Calculated properties

At the a collision-limit estimate on ωB97M-V//PBE0-D3(BJ) with Lindemann falloff level, the gas-phase reaction cyclo[C(CH3)(SiI3)CHCHCHCH] → MeCp + SiI3 (remark: not checked against measurements) shows a lg(k_upper / s⁻¹) at 300 °C, 100 Pa of N2 of -3.7.
At the PBE0-D3(BJ) level, gaseous Pd(PMe3)2 shows a Pd-P internuclear separation (center-ligand) of 2.260 Å, an intrinsic atomic orbital partial charge on the central palladium of -0.39 e and a QTAIM charge on the central Pd of -0.37 e.
At the vdW-DF2 level, AlHMe2 adsorbed on bare Mo(110) (intact molecule, surface coverage 0.89 nm^-2) (remark: the same calculation in r2SCAN+rVV10 missed its lab check; partly dissociated, with a bond stretched by over 18%; counts from the monomer, though the vapour can be largely dimers; at best metastable, as a reacted form is lower in r2SCAN+rVV10) shows a ΔE_ads (negative means binding) of -1.62 eV.
According to PBE0-D3(BJ)//ωB97X-D3(BJ), the gas-phase dissociative electron attachment e⁻ + Zr(NEtMe)2 → Zr(NEtMe)⁻ + NEtMe (remark: not checked against measurements; a ground state's spin is unsure) has a thermodynamic threshold (T = 0 K) of 3.32 eV.
According to r²SCAN+rVV10, hydroxylated m-ZrO2(-111) (4.5 bridging OH nm⁻²) after exchange of 0.8 OH nm⁻² for Cl (1.33 nm² supercell) has a number of back bonds broken in the simulation cell of 0.0.
According to DFT-r2SCAN, an In atom (bonded to 5 O; 3.57 Å from the defect) at an O vacancy (charge 0; the missing O was bonded to 3 In and 1 Ga; nearest metals In at 1.8 Å, Ga at 1.9 Å, In at 2.6 Å, In at 3.4 Å and In at 3.6 Å) in amorphous phase of In-Ga-Zn-O with 2:1:1 cation stoichiometry (remark: not checked against measurements; a learned potential made the glass; with the core hole its sign may differ) has a ΔEB(In 1s, initial state) with respect to the pristine-film In average of -0.67 eV and an initial-state ΔBE(In 1s) vs. the same atom without the defect of -0.02 eV.
According to rev-vdW-DF2, Ni_3/α-cristobalite SiO2(101), F coverage 4.9 per nm² (unreacted adsorbed state) (remark: the same calculation in r2SCAN+rVV10 missed its lab check; an atom lies within the surface; rests on an intact structure that is metastable against reacting with the surface) has an energy of the heaped or upright form less the flat-lying form of -0.02 eV.
According to B2GP-PLYP-D3(BJ)//ωB97X-D3(BJ), the gas-phase EI fragmentation ClOF + e⁻ → [ClF]⁺ + O + 2e⁻ (remark: not checked against measurements) has a thermodynamic threshold (T = 0 K) of 14.13 eV.
At the r²SCAN+rVV10 level, Hf0.5Zr0.5O2 (Pca2₁) doped with Ti at 6.25% of the cation sublattice (single-domain (001) epitaxial film at +2% in-plane biaxial strain, single Hf15Zr15Ti2O64 SQS, 1 ∥ long axis, 3 ∥ polarization defined relative to the fluorite phase) shows a clamped-ion piezoelectric stress constant e33 of 0.59 C/m², an e33 (internal-strain contribution) of -2.85 C/m² and a clamped-ion C33 of 423 GPa.
According to r²SCAN+rVV10, the reaction In(CH3)3(g) + NH2* → NH(In(CH3)2)* + CH4(g) (exchange with a surface group; the two bonds swap partners) at a surface Al atom on otherwise unpassivated AlN(10-10) surface (H bonded to a neighbouring N, A = 1.23 nm² per cell) (remark: the reference surface relaxed to a lower form; the surface rearranged as it relaxed) has a zero-point correction to Ea from the adsorbed state of -0.16 eV, a ΔE_ZPE of the TS with respect to the separated reactants of -0.09 eV and a ZPE correction to the adsorption energy of the unreacted adsorbed state of 0.06 eV.
At the rev-vdW-DF2 level, the reaction SiBr2CH3* → CH3* + SiBr2* on Si/Ti-terminated C54-TiSi2(131) (axes a < b < c) (remark: this method missed its lab check; only an estimate, as no saddle converged; a reactant or product has no intact minimum) shows an intrinsic activation energy of the surface step, from the adsorbed reactant of 1.48 eV.
At the ωB97X-D3(BJ) level, the product complex of the gas-phase ligand exchange Cu(iPr-amd) + Al(CH3)2Cl → CuCl + Al(iPr-amd)(CH3)2 (singlet; iPr-amd: N,N'-diisopropylacetamidinate) shows a d(Cu–N) for the bond broken by the reaction of 2.73 Å, a Cu-N Mayer bond order (bond broken by the reaction) of 0.00, a d(Al–Cl) for the bond broken by the reaction of 4.36 Å, an Al-Cl Mayer bond order (bond broken by the reaction) of 0.00, a r(Cu–Cl) for the bond made in the reaction of 2.13 Å and a bond order (Mayer) of the Cu–Cl bond formed on going from reactants to products of 0.84.
According to ωB97M-V//ωB97X-D3(BJ), the gas-phase reaction MoOCl4 + cyclo[OSiH2OSiH2OSiH2OSiH2] → MoO(OSiH2OSiH2OSiH2OSiH2Cl)Cl3 (second reactant: a molecular model of a siloxane ring of four Si; surface modeled: silica) (remark: not checked against measurements; the new group bends back onto the metal, which a surface may not allow) has a ΔHr(T = 298 K) of -42.4 kJ/mol, a ΔG_rxn (100 °C, 1 bar) of 28.7 kJ/mol, a ΔG_rxn (200 °C, 1 bar) of 47.6 kJ/mol, a ΔG_rxn (300 °C, 1 bar) of 66.2 kJ/mol and a ΔG_rxn (400 °C, 1 bar) of 84.6 kJ/mol.
At the r²SCAN+rVV10 level, the reaction Si-O + H2 → Si-H + H-O of one molecule with one Si-O bond in organosilicate glass (SiCOH) with CH3/Si = 1/3 (Si30C10O55H30 model) (one scissile bond of 1.62 Å selected for a low-lying transition state, with 4 O around the target Si and 2 Si around the leaving O, whose other bond is at 122° to it) (remark: the glass is a bond-switching model) shows a ZPE correction to the energy of the unreacted molecule next to the bond (relative to the free gas and bare glass) of 0.02 eV, a transition-state ΔZPE with respect to the free molecule and the bare glass of 0.11 eV and a zero-point energy correction to the reaction energy (relative to the free gas and the empty glass) of 0.25 eV.
According to r²SCAN-D4//ωB97X-D3(BJ), the gas-phase dissociative ionization e⁻ + TaCl4(NMe2) → TaCl3(NMe2) + Cl⁺ + 2 e⁻ (remark: not checked against measurements) has a thermodynamic threshold (T = 0 K) of 16.93 eV.
According to transition-state theory on rev-vdW-DF2//r²SCAN+rVV10, the reaction EtOH → OEt* + H* (by O-H scission; EtOH = ethanol) on Co (0001), bare (surface cell area 0.84 nm², p = 10 Pa) (remark: this method missed its lab check on sticking probabilities; with estimated vibrations) has an Arrhenius activation energy for reaction from the adsorbed state (250 °C) of 0.61 eV, a log10(k/s⁻¹) from the adsorbed state at 250 °C of 6.9, a base-10 logarithm of the reverse rate coefficient in s⁻¹ at 250 °C of 0.6 and a log10 of the fraction of impinging molecules that react at 250 °C of -4.1.
At the r²SCAN+rVV10//rev-vdW-DF2 level, CC(O)CHC(CF3)O* dissociation into CHC(CF3)O* and CCO* on Ru(0001) (remark: the same calculation in rev-vdW-DF2 missed its lab check) shows an intrinsic activation energy of the surface step, from the adsorbed reactant of 0.70 eV.
At the DFT-r2SCAN level, an O atom (bonded to 1 Ga and 2 Zn; 2.76 Å from the defect) at interstitial H (charge +1; as a hydroxyl; nearest metals Ga at 2.5 Å, Zn at 2.7 Å, In at 2.9 Å, Ga at 3.0 Å and In at 3.0 Å) in low-density non-crystalline InGaZnO4 (mass density 5.24 g/cm³) (remark: such values missed their lab check; a learned potential made the glass) shows an oxygen-17 quadrupolar coupling C_Q of 4.77 MHz and an EFG tensor asymmetry of 0.58.
At the rev-vdW-DF2//r²SCAN+rVV10 level, HCl adsorbed on hydroxylated α-Al2O3(0001), with 15.3 bridging OH per nm² (coverage 0.73 per nm², reacted: split into Cl (unbound) and H (on O), 1 Cl-H bond opened) (remark: not checked against measurements; other products may be lower) shows a reactive adsorption energy E_ads vs. gas-phase adsorbate (more negative = stronger binding) of -0.98 eV.
According to DFT-r2SCAN, a Ga atom (bonded to 4 O; 4.00 Å from the defect) at an O vacancy holding two H (charge 0; as two H on metals; the missing O was bonded to 3 In and 1 Zn; nearest metals In at 2.1 Å, Zn at 2.3 Å, In at 2.5 Å, In at 2.6 Å and Zn at 3.4 Å) in amorphous phase of In-Ga-Zn-O with 1:1:2 cation stoichiometry (remark: not checked against measurements; a learned potential made the glass; includes a lasting rearrangement of the glass; with the core hole its sign may differ) has a ΔEB(Ga 1s, initial state) with respect to the pristine-film Ga average of 0.06 eV and an initial-state ΔBE(Ga 1s) vs. the same atom without the defect of 0.17 eV.
According to ωB97M-V/SMD//B3LYP-D4, the intermediate in the aqueous cleavage of the Si-O bond of Si(OSiH3)F2-OSiH3 (a cluster model of SiO2) by OH⁻ (3 further explicit waters, etchant at 1 mol/L, associative path; at this point: adduct) has a Wiberg bond index of the Si–O bond to the leaving group of 0.68, a charge of the central Si in Knizia's intrinsic atomic orbital scheme of 1.93 e and a partial charge on the leaving oxygen from intrinsic atomic orbital analysis of -1.02 e.
At the PBE0-D3(BJ)//ωB97X-D3(BJ) level, gaseous TiCl2(OH)2 (name: dichlorodihydroxotitanium) (remark: not checked against measurements) shows a vertical ionisation energy (VIE) of 10.97 eV, an IP_ad of 10.39 eV, an electron affinity at the fixed neutral geometry of 1.07 eV, an EA (adiabatic) of 1.79 eV and an anion VDE of 2.44 eV.
At the optB88-vdW//r²SCAN+rVV10 level, the reaction Hf(NMe2)4 → HfC8H24N4(H)* (in which the surface's O-H bond parts, with what it took from the surface in brackets; Hf(NMe2)4 = tetrakis(dimethylamido)hafnium) at a full inhibitor layer of hexamethyldisilazane (bound by SiMe3(NHSiMe3) + H* → SiC3H9* + SiC3H11N; 2.5 per nm²), less one molecule per cell, on a-HfO2 with an OH site density of 6.7 sites/nm² (surface cell area 1.19 nm²) (remark: not checked against measurements; one patch of a glass that a learned potential made) shows a ΔETS (vs. separated reactants) of -1.13 eV, a surface reaction barrier starting from the adsorbed state of 0.20 eV and a ΔE‡ shift of the TS level by the inhibitor (inhibited − uninhibited, best site on each) of 1.15 eV.
According to r²SCAN ΔSCF, an O atom (neighbours Zn at 2.02 Å (which has 5 O), In at 2.12 Å (5 O), In at 2.19 Å (6 O), In at 2.23 Å (6 O); 2.54 Å from the defect) at an O vacancy (charge 0; the missing O was bonded to 4 In; nearest metals In at 1.7 Å, In at 2.3 Å, In at 2.6 Å, In at 2.7 Å and Ga at 3.4 Å) in amorphous phase of In-Ga-Zn-O with 10:1:1 cation stoichiometry (remark: not checked against measurements; a learned potential made the glass; it may ionize in a larger cell) has an O 1s XPS binding energy shift vs. the mean over O atoms in the defect-free film of -0.29 eV.